Computed values

| crystal | space group | system | theory | calculated electronic band gap [eV] |
|---|---|---|---|---|
| NbW | No. 129 | - | GGA-PBEsol | 0.0 |
| SrMgZnGa$_{2}$ | No. 119 | (100) facet, 6.5 Å thick film | HSE | 0.0 |
| CaNiGa4 | Pmma | (001) surface, 20.5 Å film | GGA-PBEsol | 0.0 |
| Sc$_{2}$TaNbGe$_{2}$ | - | slab model of the (001) surface, ≈15 Å thick, Sc → Hf substitution at the outermost Sc sites | HSE | 0.0 |